First-principles data

We ran DFT-HSE06 on BaPbTi2O6 (space group R3m) and found that its computed band gap is 3.52 eV.

We ran DFT-PBE on MgSn2ZnO4 (magnesium tin zinc oxide) (space group Cmmm) (remark: doubtful: it includes the strain energy of another functional's geometry) and found that its energy of mixing from Mg3ZnO4 and Sn3ZnO4 in the Cmmm structure is 155.4 meV/atom.

We ran DFT (LDA) on a neutral P vacancy (site 2 of 3) in Ga5P3AsSb (space group Cm) (30-atom cell, from the pure elements) (remark: doubtful: it includes the strain energy of another functional's geometry) and found that its formation energy is 3.45 eV.

We ran PW91 on Pb5 S4 Se1(100) (space group C2/m) (12.3-Å-thick slab) and found that its ionization potential is 4.85 eV.